First-principles data

Y2Mg3SiGe in P-1 | SevenNet-l3i5 (machine-learned potential) | energy of mixing from Y2Mg3Si2 and Y2Mg3Ge2 in the C2/m structure -0.419 meV/atom